Simulation summary

When BiInO4 in P2/c is calculated with HSE, the computed band gap is 1.10 eV.
When Ba2CaPt3O6 in Fmmm is calculated with HSE, the computed band gap is 2.30 eV.
When Mg2GeS4 in Pnma is calculated with HSE, the computed band gap is 3.49 eV.
We ran HSE on SrMg2O3 in No. 71 and found that its computed band gap is 4.99 eV.
We ran r2SCAN+rVV10 on BaCuGa3 in No. 63 and found that its computed band gap is 0.00 eV.
When ZnS2O6F2 in No. 148 is calculated with r²SCAN, the computed band gap is 5.96 eV.
We ran HSE on Sn3WO6 in No. 15 and found that its computed band gap is 1.84 eV.
We ran HSEsol on Ga8Al7BiAs8P8 in P1 and found that its computed band gap is 0.73 eV.